| compound | symmetry | system | theory | plasma energy of the free electrons [eV] |
|---|---|---|---|---|
| KRh2P2 | No. 139 | wavelength: 633, thickness: 10 | r2SCAN+rVV10, from the optical spectrum | 3.55 |
| Pd2TeSe6 | No. 148 | wavelength: 633, thickness: 10 | r2SCAN, from the optical spectrum | 5.10 |
| CaPtSb | No. 62 | - | r2SCAN, from the optical spectrum | 3.89 |
| KCu4P2 | No. 166 | wavelength: 633, thickness: 10 | r2SCAN+rVV10, from the optical spectrum | 4.11 |